Calculated properties

wurtzite AlN (space group P63mc), Ca on Al's site next to Ti on Al's site, charge 0, atom: Ti with 4 N at 1.85 to 1.96 Å, part of the defect / HSE06 ΔSCF on r2SCAN geometries (remark: such values missed their lab check, which had only other elements) / Ti 2p core-level shift with respect to Ti_Al in the +1 charge state -0.77 eV
orthorhombic Hf0.5Zr0.5O2 between TiN(111) electrodes, Ti atom (bonded to 4 N at 2.07 to 2.15 Å and 1 O at 2.14 Å; bonded to the added N; in the electrode's outer plane that the polarization points towards) at interstitial N (1.4 Å outside the electrode's outer plane that the polarization points towards) in a stack / LAK ΔSCF on r2SCAN geometries (remark: atoms' shifts narrowly missed their lab check; one small model of the interface; the stack's own moments are left out) / Ti 2p CLS vs. the same atom with the defect absent 0.26 eV
TiN(001)/m-HfO₂(010)/TiN(001) (+7.5 O/nm²), Ti atom (bonded to 5 N at 2.06 to 2.14 Å and 1 O at 2.10 Å; bonded to the added O; 2.3 Å into the electrode from the electrode's outer plane) at interstitial O (0.3 Å into the electrode from the electrode's outer plane) in a stack / PBEsol ΔSCF on r2SCAN geometries (remark: atoms' shifts narrowly missed their lab check; one small model of the interface; includes a wider rearrangement of the stack; atoms move off their sites) / Ti 2p CLS vs. the same atom with the defect absent -0.07 eV / Ti 2p initial-state shift referenced to the same atom without the defect 0.11 eV / core-hole screening contribution to the Ti 2p shift with respect to the same atom in the absence of the defect -0.18 eV